formula; symmetry; case; theory; result
MoPAs; Cmc2_1; -; DFT-HSE06; N(E) within ~0.2 eV of E_F 0.111 states/eV per atom
HgSe; Pnma; (100) plane strained biaxially by -2.25%; rVV10; lowest optical phonon frequency at Γ (imaginary shown as negative) 18.28 1/cm
Sn2Ge3C; P3m1; +1.2% biaxial strain in the (10-10) plane; HISS; computed band gap E_g 0.00 eV
cubic perovskite MgRbCl3; -; -; DD-r2SCANH; computed band gap E_g 7.90 eV